The reaction Hf* + 4 F* + 2 H2O(g) → Hf vacancy + HfF2(OH)2(g) + 2 HF(g) at a top Hf atom (originally bonded to 6 F) on HfF$_{4}$ (100) (1.52 nm^2 surface supercell) was studied in r2SCAN+rVV10 (remark: this method missed its lab check on which materials etch), where its overall reaction energy per atom removed equals 4.68 eV.